Simulation summary

formula	symmetry	method	ΔHf [eV/atom]
WRuO4	Cmmm	DFT (r2SCAN)	-1.70